Calculated properties

crystal; symmetry; functional; remark; bulk elastic modulus [GPa]; experiment
Hf₆C₅O; C2/m; SevenNet-0 (machine-learned potential); -; 239; -
Ni₄S; P4̄2₁c; PET-OMat-S (machine-learned potential); -; 170; -
SrEu₃Mg₄Bi₈; Amm2; DFT (PBEsol); -; 37; -
Ti₅Cu₃; Im3̄m; hybrid DFT (HSE06); -; 127; -
ZrHf₂Se₆; P3̄1m; rev-vdW-DF2; -; 34; -
Lu₂AlGaC₂; Pm; PET-MAD-S 1.6 (machine-learned potential); -; 107; -
W3TaMo2Al2; Pmm2; DFT (r2SCAN); -; 244; -
Pd₇Au₅; C2/m; DFT (PBEsol); -; 191; -
Co10MoWSi8; I4/mmm; MACE-MPA-0 (machine-learned potential); -; 257; -
Ag₃InSn₂; Cmcm; DFT (PBEsol); -; 67; -
V₃CrPt₁₂; Im3̄m; DFT (PBEsol); -; 272; -
Nb₃In; P4/mmm; DFT (PBEsol); -; 155; -
Nb3Ru4Cu; I4/mmm; PET-MAD-S 1.6 (machine-learned potential); -; 198; -
TeAsCl; P3m1; rVV10; -; 36; -
Sn; Cmcm; PET-OMat-S (machine-learned potential); -; 31; Sn (I41/amd): bulk modulus = 58.2 GPa (cast)
Zr₂MoRh; Fm3̄m; DFT (PBEsol); -; 175; -
Sc₅ZrSb₆; C2/m; DFT (PBEsol); -; 77; -
Rh2InSn; I4/mmm; WC; -; 161; -
Hf₅In; P6̄2m; MACE-MPA-0 (machine-learned potential); -; 114; -
La₃YCo₂In₂; Cm; PET-OMat-S (machine-learned potential); -; 45; -
W₃Ta₂MoAl₂; Pm; DFT (r2SCAN); -; 235; -
Sc₄AsTeSe₃; Cm; DFT (r2SCAN); -; 62; -
La₂Rh₂Au; Cmmm; DFT (PBEsol); -; 91; -
Zr₅Ta₃C₄; Cm; DFT (r2SCAN); -; 162; -
GaAlNAs; Pmn21; PET-MAD-S 1.6 (machine-learned potential); -; 116; -
MnPd₄Pt; C2/m; PET-OMat-S (machine-learned potential); not the ground state; 119; -
BaIrAs₂; Cmcm; DFT (PBEsol); -; 86; -
Rh₂Co₃; R3̄m; DFT (PBEsol); -; 239; -
Mn₂Fe₄Ni; R3̄m; MEAM (force field); -; 163; -
MgAgCu; P4/nmm; DFT (PBEsol); -; 88; -
Sc₄Pt₂CuZn; R3̄m; MACE-MPA-0 (machine-learned potential); -; 99; -
MgGaAlSeS₂Te; P1; DFT (PBEsol); -; 37; -